DFT results

Calculations on NiPtGeO6 (space group P-31c) with r²SCAN+U yield a nearest neighbours (Ge–O) of 1.89 Å, a nearest neighbours (Pt–O) of 1.97 Å and a nearest neighbours (Ni–O) of 2.06 Å.

Calculations on Cu3 Li1 O6 Ru2 (space group C2/m, monoclinic) with r²SCAN yield a nearest neighbours (Cu–O) of 1.82 Å, a nearest neighbours (Ru–O) of 2.00 Å and a nearest neighbours (Li–O) of 2.08 Å.

With r²SCAN+rVV10, we obtain for F6 Hg3 Sn1 Te2 (space group P-3m1, trigonal) a nearest neighbours (Sn–F) of 1.98 Å and a nearest neighbours (Hg–Te) of 2.66 Å.

Calculations on C22H12Cl2N2O (space group P-1) with r²SCAN+rVV10 yield a nearest neighbours (C–H) of 1.08 Å, a nearest neighbours (C–N) of 1.16 Å, a nearest neighbours (C–O) of 1.23 Å, a nearest neighbours (C–C) of 1.36 Å and a nearest neighbours (C–Cl) of 1.74 Å.

With r²SCAN+rVV10, we obtain for Mg1 Sb6 Sc5 (space group C2/m, monoclinic) a nearest neighbours (Sc–Sb) of 2.92 Å and a nearest neighbours (Mg–Sb) of 2.96 Å.

Calculations on Ni1 Pd3 Sn6 (space group P2₁/c, monoclinic) with r²SCAN yield a nearest neighbours (Ni–Sn) of 2.50 Å and a nearest neighbours (Pd–Sn) of 2.65 Å.

With r²SCAN, we obtain for F6 Os1 Pb1 (space group P-1, triclinic) a nearest neighbours (Os–F) of 1.91 Å and a nearest neighbours (Pb–F) of 2.49 Å.

With r²SCAN+rVV10, we obtain for LaAuSnTe3 (space group Cmcm) a nearest neighbours (Au–Te) of 2.79 Å, a nearest neighbours (La–Te) of 3.20 Å and a nearest neighbours (Sn–Te) of 3.20 Å.

Calculations on C₁₄H₁₈CuN₄O₁₄ (space group P-1, triclinic) with r²SCAN+rVV10 yield a nearest neighbours (H–O) of 0.97 Å, a nearest neighbours (H–C) of 1.08 Å, a nearest neighbours (C–O) of 1.22 Å, a nearest neighbours (N–O) of 1.23 Å, a nearest neighbours (N–C) of 1.34 Å and a nearest neighbours (C–C) of 1.38 Å.

With r²SCAN, we obtain for Y2TiCo2 (space group Immm) a nearest neighbours (Co–Co) of 2.39 Å, a nearest neighbours (Ti–Co) of 2.48 Å and a nearest neighbours (Y–Co) of 2.91 Å.

Calculations on Co2 Fe1 Nb1 (space group P4/mmm, tetragonal) with r²SCAN yield a nearest neighbours (Fe–Co) of 2.58 Å and a nearest neighbours (Nb–Co) of 2.58 Å.

With r²SCAN, we obtain for YSc5P6 (space group C2/m) a nearest neighbours (Sc–P) of 2.63 Å and a nearest neighbours (Y–P) of 2.76 Å.

Calculations on NiMnI4 (space group R-3m) with r²SCAN+U+rVV10 yield a nearest neighbours (Ni–I) of 2.79 Å and a nearest neighbours (Mn–I) of 2.89 Å.

With r²SCAN+U+rVV10, we obtain for Cl6 Cr1 Cs1 V1 (space group P312, trigonal) a nearest neighbours (Cr–Cl) of 2.37 Å, a nearest neighbours (V–Cl) of 2.48 Å and a nearest neighbours (Cs–Cl) of 3.41 Å.

Calculations on Ba2YWO6 (space group P42/m) with r²SCAN+U yield a nearest neighbours (W–O) of 1.93 Å, a nearest neighbours (Y–O) of 2.20 Å and a nearest neighbours (Ba–O) of 2.88 Å.

With r²SCAN+U, we obtain for Ba1 F6 Tl1 V1 (space group P3m1, trigonal) a nearest neighbours (V–F) of 1.94 Å, a nearest neighbours (Ba–F) of 2.78 Å and a nearest neighbours (Tl–F) of 2.89 Å.